DFT results

Mn2InTaO6 [R3, rhombohedral], neutral Ta_In, 40 atoms/cell; GGA-PBEsol; net spin moment of the cell: 1.999 μB; largest spin moment on one atom: 4.059 μB